First-principles data

* trigonal Zr$_2$HfN$_3$ (P$\bar{3}$m1, #164): DFT-PBEsol N(E) within ~0.4 eV of E$_F$ 0.308 states/eV per atom
* tetragonal NbHfSiGeO$_8$ (I$\bar{4}$m2, #119), N atom occupying an O lattice site (next to 1 Si), with 4.17% nitrogen: DFT (LDA) N(E) within ~0.4 eV of E$_F$ 0.225 states/eV per atom
* tetragonal NbSiP (P4/nmm, #129): DFT (LDA) N(E) within ~0.4 eV of E$_F$ 0.226 states/eV per atom
* hexagonal CuSrP (P6$_3$/mmc, #194), Ge atom occupying a P lattice site, on 1 of 8 sublattice sites: DFT-PBEsol N(E) within ~0.4 eV of E$_F$ 0.184 states/eV per atom
* tetragonal RuHfSr$_2$O$_6$ (I4/m, #87), Cl atom occupying an O lattice site (6-fold site), with 8.33% chlorine: DFT-PBE N(E) within ~0.4 eV of E$_F$ 0.332 states/eV per atom, spin polarization near E$_F$ -71.84 %, total spin moment per cell 2.999 μ_B, largest atomic spin magnetic moment 1.276 μ_B
* orthorhombic Pd$_2$GeSi (Pmn2$_1$, #31), In atom occupying a Ge lattice site, with 12.5% indium: SCAN N(E) within ~0.4 eV of E$_F$ 0.258 states/eV per atom
* Ta$_2$CS$_2$ (tantalum carbosulfide), freestanding sheet: WC N(E) within ~0.4 eV of E$_F$ 0.263 states/eV per atom
* orthorhombic Ni$_3$CoYB (C222, #21): TPSS (remark: doubtful) N(E) within ~0.4 eV of E$_F$ 0.748 states/eV per atom
* trigonal Ga$_3$Pt$_2$ (P$\bar{3}$m1, #164): r2SCAN+rVV10 N(E) within ~0.4 eV of E$_F$ 0.214 states/eV per atom
* rhombohedral Ga$_2$NP (R3m, #160): DFT (LDA) (remark: doubtful) N(E) within ~0.4 eV of E$_F$ 0.068 states/eV per atom
* hexagonal VNbTa$_4$N$_6$ (P$\bar{6}$, #174): rSCAN N(E) within ~0.4 eV of E$_F$ 0.179 states/eV per atom
* hexagonal MnTe (manganese telluride) (P6$_3$/mmc, #194): DFT-PBE (remark: not the ground state) N(E) within ~0.4 eV of E$_F$ 0.785 states/eV per atom, spin polarization near E$_F$ -18.95 %, largest atomic spin magnetic moment 3.654 μ_B [observed: ordered moment 5 μB (NiAs type, for Mn)]